Within EAM (force field), Ti2PdAl3 (R-3m) (remark: doubtful: it relaxed to a cell whose proportions differ from the given one's by over 8%) is found to have a frequency of the lowest Γ-point optical mode (negative values denote imaginary frequencies) of -72.73 1/cm.
B2AsN (P-4m2) (+1.5% biaxial strain in the (001) plane, other dimensions held) was studied in PBEsol, where its frequency of the lowest Γ-point optical mode (negative values denote imaginary frequencies) equals 305.2 1/cm.
Within r2SCAN+D3(BJ), SnVS3Se (Pm, no. 6) is found to have a frequency of the lowest Γ-point optical mode (negative values denote imaginary frequencies) of -124.7 1/cm.
Sn2Ge3SeTe4 (R3m, no. 160) ((11-20) plane strained biaxially by -1.6%) was studied in rVV10, where its frequency of the lowest Γ-point optical mode (negative values denote imaginary frequencies) equals 30.52 1/cm.
hexagonal close-packed nickel (+1.5% [1-100]/[11-20] shear strain) was studied in r2SCAN, where its frequency of the lowest Γ-point optical mode (negative values denote imaginary frequencies) equals 108.0 1/cm.
Within r2SCAN, NiCo3AgNb (R3m, no. 160) (+1.5% equibiaxial strain in (0001), other strain components zero) is found to have a frequency of the lowest Γ-point optical mode (negative values denote imaginary frequencies) of 114.7 1/cm.
Within HSE06, Ga2Sb (P63/mmc, no. 194) is found to have a frequency of the lowest Γ-point optical mode (negative values denote imaginary frequencies) of -30.03 1/cm.
Within MACE-MPA-0 (machine-learned potential), Hf2ZrVN4 (P3m1) is found to have a frequency of the lowest Γ-point optical mode (negative values denote imaginary frequencies) of 84.82 1/cm.
Zn4BeSe4Te (Cm, no. 8) was studied in PBEsol, where its frequency of the lowest Γ-point optical mode (negative values denote imaginary frequencies) equals 50.32 1/cm.
Ir2AgAuSn8 (I4/mmm) was studied in r2SCAN, where its frequency of the lowest Γ-point optical mode (negative values denote imaginary frequencies) equals 55.51 1/cm.
Within r2SCAN, GaIn3P4 (Amm2, no. 38) is found to have a frequency of the lowest Γ-point optical mode (negative values denote imaginary frequencies) of 56.47 1/cm, a κ_l,avg (300 K) of 40.57 W/(m·K) and an average lattice thermal conductivity of the isotopically pure crystal at room temperature of 41.17 W/(m·K).
Within PBEsol, Al4YSr (F-43m, no. 216) is found to have a frequency of the lowest Γ-point optical mode (negative values denote imaginary frequencies) of 140.0 1/cm.
Within PBEsol, CaCs2S2 (Ibam, no. 72) is found to have a frequency of the lowest Γ-point optical mode (negative values denote imaginary frequencies) of 25.81 1/cm, an average ε_∞ of 3.667 and a direction-averaged n(0) of 1.915.
MoWSe4 (Cm, no. 8) (under 6 GPa) was studied in optPBE-vdW, where its frequency of the lowest Γ-point optical mode (negative values denote imaginary frequencies) equals 100.8 1/cm.
Within BLYP, Au2PtCa (P4/mmm, no. 123) is found to have a frequency of the lowest Γ-point optical mode (negative values denote imaginary frequencies) of 77.83 1/cm.
Within r2SCAN, MnPb2 (I4/mcm) is found to have a frequency of the lowest Γ-point optical mode (negative values denote imaginary frequencies) of 46.55 1/cm.
Within r2SCAN, Pd3ScMg2 (P4/mmm, no. 123) (uniaxial strain ε = -1.5% along [110]) is found to have a frequency of the lowest Γ-point optical mode (negative values denote imaginary frequencies) of 84.35 1/cm.
AlIn4P4As (Imm2, no. 44) ((010) plane strained biaxially by +1.5%) was studied in r2SCAN, where its frequency of the lowest Γ-point optical mode (negative values denote imaginary frequencies) equals 53.12 1/cm.
Within HSE06, VTi (Imma, no. 74) is found to have a frequency of the lowest Γ-point optical mode (negative values denote imaginary frequencies) of -96.52 1/cm.
Mg3MoP4 (Pmn21) (+1% uniaxial strain along [100], other dimensions held) was studied in PET-OMAD-S (machine-learned potential), where its frequency of the lowest Γ-point optical mode (negative values denote imaginary frequencies) equals 51.51 1/cm.
Zr2Pt2Se7Te (P3m1) (+1.5% uniaxial strain along [1-100]) was studied in rVV10, where its frequency of the lowest Γ-point optical mode (negative values denote imaginary frequencies) equals 19.89 1/cm.
SnZnAgRu (F-43m, no. 216) was studied in PBEsol (remark: doubtful: differences from other cells or methods may come from unequal k-meshes, smearings or other settings), where its frequency of the lowest Γ-point optical mode (negative values denote imaginary frequencies) equals 113.8 1/cm.
Sn3Si2Ge (Imm2, no. 44) ((001) plane strained biaxially by -1%) was studied in PBE0-1/3, where its frequency of the lowest Γ-point optical mode (negative values denote imaginary frequencies) equals 68.92 1/cm.
FrCs2TaO4 (I-42m) was studied in PET-MAD-S 1.6 (machine-learned potential), where its frequency of the lowest Γ-point optical mode (negative values denote imaginary frequencies) equals -49.25 1/cm.